An O atom (bonded to 3 In and 1 Ga; 2.69 Å from the defect) at interstitial H (charge -1; as H on metal; nearest metals Ga at 1.7 Å, Zn at 1.8 Å, Zn at 2.6 Å, In at 3.0 Å and Ga at 3.1 Å) in InGaZnO4 quenched into the amorphous state at 270 K ps⁻¹ was studied in r2SCAN meta-GGA (remark: such values missed their lab check; a learned potential made the glass; usually not the lowest form at this charge), where its ¹⁷O quadrupole coupling C_Q (eQV_zz/h) equals 2.76 MHz and its ηQ equals 0.65.